DFT results

interstitial H in loosely packed, low-density amorphous InGaZnO4 (5.53 g/cm³), mean over O sites coordinated by 1 In and 3 Zn / r²SCAN (remark: a learned potential made the glass; not checked against measurements) / relative energy with respect to the average oxygen site, charge +1: 0.05 eV
an O vacancy in amorphous In-Ga-Zn oxide (In:Ga:Zn = 1:1:4), mean over O sites bonded to 4 Zn / r²SCAN (remark: a learned potential made the glass; not checked against measurements) / relative energy with respect to the average oxygen site, charge +2: -0.01 eV
H_i defect in amorphous In-Ga-Zn oxide, cation ratio In:Ga:Zn = 3:1:1, averaged over O sites with O–In coordination number 3 / r²SCAN (remark: a learned potential made the glass; not checked against measurements) / relative energy with respect to the average oxygen site, charge +1: -0.26 eV
interstitial H in amorphous In-Ga-Zn oxide (In:Ga:Zn = 5:1:6), mean over O sites bonded to 4 Zn / r²SCAN (remark: a learned potential made the glass; not checked against measurements) / relative energy with respect to the average oxygen site, charge +1: -0.02 eV
an O vacancy in amorphous In-Ga-Zn oxide (In:Ga:Zn = 1:2:1), mean over O sites bonded to 1 In + 1 Ga + 1 Zn / r²SCAN (remark: a learned potential made the glass; not checked against measurements) / relative energy with respect to the average oxygen site, charge +2: 0.02 eV
oxygen vacancy in 4:1:1 amorphous In-Ga-Zn oxide (In:Ga:Zn cation ratio), avg. over O sites with 2 O–In, 1 O–Ga and 1 O–Zn bonds / r²SCAN (remark: a learned potential made the glass; not checked against measurements) / relative energy with respect to the average oxygen site, charge +2: -0.09 eV
H_i defect in amorphous In-Ga-Zn oxide, cation ratio In:Ga:Zn = 2:1:1, mean over O sites coordinated by 1 In and 2 Ga / r²SCAN (remark: a learned potential made the glass; not checked against measurements) / relative energy with respect to the average oxygen site, charge +1: 0.07 eV
O vacancy in amorphous In–Zn–O with a cation ratio In:Zn of 1:1, averaged over O sites with O–Zn coordination number 4 / r²SCAN (remark: a learned potential made the glass; not checked against measurements) / relative energy with respect to the average oxygen site, charge +2: -0.19 eV